First-principles data

According to BEEF-vdW, TaTi2NbAl4 (space group I4/mmm) (remark: doubtful: it includes the strain energy of another functional's geometry) has a mixing energy relative to TiNbAl2 and TaTiAl2 in the P4/mmm structure of 0.938 meV per atom.